Calculated properties

According to PBE+D3(BJ), Al2SeS [P-3m1] (remark: without LO-TO splitting) has a maximum zone-center phonon frequency (no LO-TO splitting) of 478 cm⁻¹.